Calculated properties

Compound & Space group & System & Method & Remark & Result \\
\hline
MgSn$_2$O$_5$ & #63 & interstitial O (O$_\text{i}$), Δμ at the growth limit of lowest defect ΔH$_f$ & r²SCAN with HSE06 band edges & - & formation energy with Fermi level at valence band top (charge +2) 0.61 eV \\
aluminum tantalate (AlTaO$_4$) & #12 & substitutional W impurity at the Ta site (WTa), Δμ at the growth limit of lowest defect ΔH$_f$ & r²SCAN with HSE06 band edges & - & formation energy with Fermi level at valence band top (charge +1) -3.25 eV; formation energy with Fermi level at valence band top (charge 0) 0.84 eV; formation energy with Fermi level at valence band top (charge -1) 6.00 eV \\
tetragonal perovskite strontium hafnate & - & Hf on the Sr site (HfSr), Δμ at the growth limit of lowest defect ΔH$_f$ & r²SCAN with HSE06 band edges & The perfect crystal gains by a distortion that a defect or a carrier set off in another calculation, so it is probably unstable at 0 K, and these numbers are for the undistorted form & formation energy with Fermi level at valence band top (charge +1) -1.84 eV \\
4H-aluminum nitride & - & substitutional Co impurity at the Al site (CoAl), 2b site at fractional coordinates 1/3, 2/3, 0.25, optimal growth conditions for forming this defect & r²SCAN with HSE06 band edges & - & formation energy with Fermi level at valence band top (charge +2) 0.53 eV \\